{"compound": "InHF₂", "space_group": "P4/mmm, No. 123", "system": "tin dopant on an indium site, 1 out of 8", "method": "DFT-PBEsol", "calculated largest E_g near the Fermi energy [eV]": 0.692, "calculated energy gap between occupied and unoccupied states [eV]": 0.000}
{"compound": "PbZnS2", "space_group": "Cm", "system": "(010) surface, 7.5 Å film", "method": "DFT-PBEsol", "remark": "doubtful: the cells may differ in a second way, such as a distortion that only some of them made, so their differences needn't come from the stated change", "electron affinity [eV]": 3.3}
{"compound": "CdGeN₂", "system": "thin (11-20)-oriented layer, around 8 Å in thickness, indices relative to the ordered structure's axes, outermost Cd exchanged for Zn", "method": "DFT-PBEsol", "mean nearest-neighbor separation [angstrom]": 1.892, "thickness excluding van der Waals radii [angstrom]": 7.026, "separation between a replacement atom and the closest atom in the rest of the thin film [angstrom]": 1.942}
{"compound": "antifluorite K2O", "space_group": "Fm-3m", "system": "F substituting for O, 1 in 8", "method": "DFT (LDA)", "calculated largest E_g near the Fermi energy [eV]": 1.583, "calculated energy gap between occupied and unoccupied states [eV]": 0.000}
{"compound": "ordered Sn₀.₂Si₀.₈C", "space_group": "R3m, No. 160", "system": "neutral hydrogen interstitial defect, 30-atom host supercell", "method": "DFT-PBE", "largest atomic shift in the host crystal [angstrom]": 0.195}
{"compound": "Li2AgCd", "space_group": "F-43m", "method": "DFT-PBEsol", "remark": "without LO-TO splitting", "maximum zone-center phonon frequency (no LO-TO splitting) [cm^-1]": 357}
{"compound": "AgInS2", "space_group": "Pna21", "system": "(010) surface, 12.3 Å film", "method": "SCAN", "electron affinity [eV]": 4.7}
{"compound": "InCdAg", "space_group": "Fmmm, No. 69", "method": "AM05", "density of electronic states g(E) within roughly 0.2 eV on either side of the Fermi level [states/eV per atom]": 0.309}
{"compound": "ordered Sc₀.₅Al₀.₅N", "space_group": "P3m1, No. 156", "system": "zirconium dopant on a scandium site, 1 out of 9", "method": "DFT-PBE", "remark": "doubtful", "M_tot per cell [Bohr magnetons]": 0.481, "largest atomic spin magnetic moment [Bohr magnetons]": 0.068}
{"compound": "TiGeSi", "space_group": "Fdd2, No. 43", "system": "(100) facet, 4.9 Å slab", "method": "DFT-PBEsol", "workfunction [eV]": 4.7}
{"compound": "CoFe", "space_group": "Cmmm", "system": "(010) surface, 12.1 Å film", "method": "RPBE", "density of electronic states g(E) within roughly 0.2 eV on either side of the Fermi level [states/eV per atom]": 0.859, "degree of spin polarisation around E_F [%]": -63.12, "largest atomic spin magnetic moment [Bohr magnetons]": 2.892}
{"compound": "GeBi₂Te₄", "space_group": "R-3m, No. 166", "method": "DFT (LDA)", "hole conductivity effective mass (directional harmonic mean) [m0]": 0.050}
{"compound": "ordered Al₀.₅In₀.₅", "space_group": "R-3m, No. 166", "method": "DFT-PBE", "remark": "doubtful: the k-mesh, or the interpolation on it, may be too coarse", "density of electronic states g(E) within roughly 0.4 eV on either side of the Fermi level [states/eV per atom]": 0.346}
{"compound": "simple cubic Ge", "space_group": "Pm-3m", "system": "Sn substituting for Ge, 1 in 32", "method": "BLYP", "remark": "doubtful: it includes the strain energy of another functional's geometry", "substitution energy [eV]": 0.3}
{"compound": "ordered Cd₀.₃₇₅Hg₀.₁₂₅Zn₀.₅Se", "space_group": "R3m, No. 160", "method": "r²SCAN+rVV10", "CBM effective mass [m0]": 0.08}
{"compound": "CuAu-ordered In₀.₅Ga₀.₅Sb", "system": "cadmium dopant on a gallium site, 1 out of 8", "method": "DFT-PBE", "calculated energy gap between occupied and unoccupied states [eV]": 0.000}
{"compound": "Ta₇ZrC₈", "space_group": "I4/mmm, No. 139", "method": "DFT-PBEsol", "density of electronic states g(E) within roughly 0.4 eV on either side of the Fermi level [states/eV per atom]": 0.307}
{"compound": "AgCuNiAl", "space_group": "F-43m", "system": "Pb substituting for Al, 1 in 8", "method": "PET-OMAD-S (machine-learned potential)", "substitution energy [eV]": 2.0}
{"compound": "rock-salt YAs", "system": "tellurium dopant on an arsenic site, 1 out of 16", "method": "DFT-PBEsol", "density of electronic states g(E) within roughly 0.4 eV on either side of the Fermi level [states/eV per atom]": 0.141}
{"compound": "GeSb₂Se₂Te₂", "space_group": "R3m, No. 160", "system": "two-dimensional structure, layer count 1", "method": "LDA (VWN)", "calculated electronic band gap [eV]": 0.6}
{"compound": "InNbP2Br2", "space_group": "Pm", "system": "sheet, 1 layer", "method": "PBE+D3(BJ)", "formation energy [eV/atom]": -0.3}
{"compound": "AgCuSn", "system": "(001) film, about 13 Å thick", "method": "PBEsol+D3(BJ)", "remark": "doubtful", "density of electronic states g(E) within roughly 0.2 eV on either side of the Fermi level [states/eV per atom]": 0.348}
{"compound": "full-Heusler SnMnNi₂", "system": "(110) facet, 4.3 Å slab", "method": "DFT-PBE", "net magnetic moment μ [Bohr magnetons per atom]": 1.2}
{"compound": "PdTiSi₂", "space_group": "Pmc2₁, No. 26", "system": "(010) facet, 4.8 Å slab", "method": "WC", "remark": "doubtful: it includes the strain energy of another functional's geometry", "γ_surf [J/m²]": 1.5}
{"compound": "NiMnTe₂", "space_group": "P-3m1, No. 164", "system": "(10-10) facet, 10.5 Å slab", "method": "DFT-PBE", "density of electronic states g(E) within roughly 0.2 eV on either side of the Fermi level [states/eV per atom]": 0.569, "degree of spin polarisation around E_F [%]": 19.60, "largest atomic spin magnetic moment [Bohr magnetons]": 3.798}
{"compound": "Pb₃Sr₂", "space_group": "P4/mbm, No. 127", "system": "(100) facet, 16.9 Å slab", "method": "DFT-PBE", "γ_surf [J/m²]": 0.5}
{"compound": "ordered Sn₀.₅Ge₀.₅S₀.₂₅Se₀.₇₅", "space_group": "Pm, No. 6", "system": "two-dimensional structure, layer count 1", "method": "rev-vdW-DF2", "calculated electronic band gap [eV]": 0.8}
{"compound": "WSiC₂", "space_group": "Pmn2₁, No. 31", "system": "(010) facet, 6.6 Å slab", "method": "DFT-PBEsol", "workfunction [eV]": 4.5}
{"compound": "SnGeSb₂Te₅", "space_group": "Cm, No. 8", "system": "(010) facet, 12.4 Å slab", "method": "DFT-PBEsol", "remark": "doubtful: it includes the strain energy of another functional's geometry", "γ_surf [J/m²]": 0.3}
{"compound": "VTiO₄", "space_group": "Pnc2, No. 30", "method": "AM05", "net magnetic moment μ [Bohr magnetons per atom]": 0.2}
{"compound": "ordered Sn₀.₅Si₀.₅O₂", "space_group": "Cmmm, No. 65", "system": "(010) facet, 6.4 Å slab", "method": "PBE0@PBE", "calculated electronic band gap [eV]": 4.1}
{"compound": "rock-salt InN", "space_group": "Fm-3m", "system": "(001) surface, 9.3 Å film", "method": "DFT-PBEsol", "γ_surf [J/m²]": 0.9}